Simulation summary

According to Meep, on r2SCAN+rVV10 with the gap of HSE06, monoclinic Bi$_{5}$Pd$_{2}$Ge$_{3}$Sb$_{5}$O$_{30}$ in C2, #5 has a wire-grid extinction ratio (ER) at λ = 193 nm of 56.5 dB.